First-principles data

- Nb-W-Mo compound Nb3W4Mo4 (space group C2/m): PET-OMat-S (machine-learned potential) lowest zone-center optical phonon frequency (negative if imaginary) 65.28 cm-1